DFT (r2SCAN) predicts that HfNbCGe in P-3m1 has a lattice parameter along the a axis of 3.268 angstrom, a c lattice constant of 13.01 angstrom, a density of 9.825 g/cm3, an average distance from each atom to its closest neighbor of 2.367 angstrom, a distance from germanium to the closest atom in its first coordination shell of 2.748 angstrom and a first-shell Ge bond distance (max.) of 2.820 angstrom.
DFT (PBEsol) gives PtCoCu6 in P4/mmm ((001)-plane biaxial strain: +1.6%) a lattice parameter along the a axis of 3.693 angstrom, a c lattice constant of 6.944 angstrom, a density of 11.14 g/cm3, an average distance from each atom to its closest neighbor of 2.509 angstrom, a distance from copper to the closest atom in its first coordination shell of 2.483 angstrom and a first-shell Cu bond distance (max.) of 2.611 angstrom.